Calculated properties

Within r2SCAN+rVV10, Al substituting for Si in tetragonal Co2 Mn1 Si1 (space group P4/mmm) (1 in 8) is found to have a substitutional energy of 0.13 eV.

Within MGGAC, a neutral vacancy on the Zn sublattice (site 2 of 4) in trigonal Mg1 Se2 Te1 Zn2 (space group P3m1) (48-atom cell) is found to have a calculated widest band gap in the vicinity of the Fermi level of 1.929 eV and a calculated E_LUMO − E_HOMO of 0.000 eV.

Within LAK, BaAl2O4 (space group P6322) is found to have a calculated bandgap of 4.42 eV. As measured, BaAl2O4 (P63) has a band gap of 5.8 eV (approximate).

tetragonal Au1 Ba1 Ge1 In2 (1 0 0) (space group I4mm) (4.7 Å film) was studied in HSEsol, where its calculated bandgap equals 0.00 eV.

The (110) surface of RbK2P (space group Fm-3m) (8.4 Å film) was studied in MS1, where its ionization potential (IP) equals 2.47 eV.

cubic ordered NpAs0.75P0.25 (space group Im-3m) was studied in LDA+SOC, where its total magnetic moment per atom equals 1.66 μ_B/atom.

Within r²SCAN, a neutral vacancy on the C sublattice in orthorhombic Al1 C1 Zr3 (space group Cmcm) (30-atom cell) is found to have an average outward relaxation of the first-neighbor shell around the defect of 0.058 Å and a largest displacement of a host atom of 0.068 Å.

A sheet of ScClI2 (space group C2/m) (1 layer) was studied in HSE06+D3, where its calculated minimum direct band gap equals 3.478 eV.

HfRhPtAl (space group I-4m2) was studied in r²SCAN, where its cell parameter a equals 4.121 Å and its lattice constant c equals 7.413 Å.

Within HSE06, monoclinic F1 Fe1 O3 Te1 (0 0 1) (space group P21/c) (6.2 Å film) (remark: not the ground state) is found to have a total magnetic moment per atom of 0.83 μ_B/atom.

A neutral As-on-Au antisite in SrAuAs (space group P-6m2) (24-atom cell, from the pure elements) was studied in SCAN (remark: doubtful: it includes the strain energy of another functional's geometry), where its E_form equals 1.22 eV.

Within r²SCAN, a 2D form of Br6 Ca1 Pb2 is found to have a calculated widest band gap in the vicinity of the Fermi level of 3.611 eV and a calculated E_LUMO − E_HOMO of 3.611 eV.